First-principles data

crystal & symmetry & case & functional & substitution energy [eV] \\
\hline
Y2CrFe & R3m, No. 160 & vanadium replacing Cr, 1-in-7 replacement & r2SCAN+rVV10 & -0.2 \\